Simulation summary

crystal  space group  system  method  minimum principal value of the onsite force-constant tensor Φii of the arsenic atom [eV/Å²]  middle eigenvalue of the on-site force-constant matrix of As [eV/Å²]  largest eigenvalue of the on-site force-constant matrix of As [eV/Å²]
beta-Ga2O3  C2/m, no. 12  As-on-Ga substitution, octahedral Ga site, neutral  GGA-PBEsol  13.4  15.0  17.6
BN  F-43m  interstitial As, charge +3  GGA-PBEsol  42.6  49.0  49.0
AlN  -  As-on-Al substitution, neutral  GGA-PBEsol  15.3  15.3  18.8
GaN  -  As-on-Ga substitution, charge +2  GGA-PBEsol  30.0  31.3  31.3